Calculations on the gas-phase reaction Si(OMe)3(OiPr) → Si(OH)(OMe)3 + propene with transition-state theory on CCSD(T)//PBE0-D3(BJ) (remark: not checked against measurements) yield a log10 of the high-pressure rate constant in s⁻¹ (200 °C) of -14.9, a log10 of the high-pressure rate constant in s⁻¹ (300 °C) of -9.9 and a log10 of the high-pressure rate constant in s⁻¹ (400 °C) of -6.3.
Calculations on the gas-phase reaction SeH(NEt2) → SeH(NHEt) + C2H4 with transition-state theory on ωB97M(2)//PBE0-D3(BJ) (remark: not checked against measurements) yield a log10 of the high-pressure rate constant in s⁻¹ (200 °C) of -17.5, a log10 of the high-pressure rate constant in s⁻¹ (300 °C) of -12.0 and a log10 of the high-pressure rate constant in s⁻¹ (400 °C) of -8.1.
Calculations on the gas-phase reaction RhHI2 → RhI + HI with transition-state theory on PBE0-D3(BJ) (remark: not checked against measurements; the saddle lies below the separated products; a ground state's spin is unsure; spin-orbit coupling is treated only roughly; the products need a change of spin) yield a log10 of the high-pressure rate constant in s⁻¹ (200 °C) of -0.2, a log10 of the high-pressure rate constant in s⁻¹ (300 °C) of 2.7 and a log10 of the high-pressure rate constant in s⁻¹ (400 °C) of 4.7.
Calculations on the gas-phase reaction W(NtBu)2(OiPr)2 → W(NtBu)2(OH)(OiPr) + propene with transition-state theory on PBE0-D3(BJ) (remark: not checked against measurements) yield a log10 of the high-pressure rate constant in s⁻¹ (200 °C) of -13.1, a log10 of the high-pressure rate constant in s⁻¹ (300 °C) of -8.3 and a log10 of the high-pressure rate constant in s⁻¹ (400 °C) of -5.0.
With transition-state theory on ωB97M-V//PBE0-D3(BJ), we obtain for the gas-phase reaction PH2(iBu) → PH + isobutane (remark: not checked against measurements; the program warned about an electronic state; the products need a change of spin) a log10 of the high-pressure rate constant in s⁻¹ (200 °C) of -14.7, a log10 of the high-pressure rate constant in s⁻¹ (300 °C) of -9.8 and a log10 of the high-pressure rate constant in s⁻¹ (400 °C) of -6.3.
Calculations on the gas-phase reaction SnH3(OiPr) → SnH3(OH) + propene with transition-state theory on r2SCAN-D4//PBE0-D3(BJ) (remark: not checked against measurements) yield a log10 of the high-pressure rate constant in s⁻¹ (200 °C) of -11.9, a log10 of the high-pressure rate constant in s⁻¹ (300 °C) of -7.4 and a log10 of the high-pressure rate constant in s⁻¹ (400 °C) of -4.3.
Calculations on the gas-phase reaction AlH2(OMe) → AlH3 + HCHO with transition-state theory on CCSD(T)//PBE0-D3(BJ) (remark: not checked against measurements; the saddle lies below the separated products) yield a log10 of the high-pressure rate constant in s⁻¹ (200 °C) of -7.7, a log10 of the high-pressure rate constant in s⁻¹ (300 °C) of -4.0 and a log10 of the high-pressure rate constant in s⁻¹ (400 °C) of -1.4.
With transition-state theory on ωB97M-V//PBE0-D3(BJ), we obtain for the gas-phase reaction SnH3(OSiMe3) → SnH2 + SiMe3(OH) (remark: not checked against measurements) a log10 of the high-pressure rate constant in s⁻¹ (200 °C) of -10.5, a log10 of the high-pressure rate constant in s⁻¹ (300 °C) of -6.4 and a log10 of the high-pressure rate constant in s⁻¹ (400 °C) of -3.4.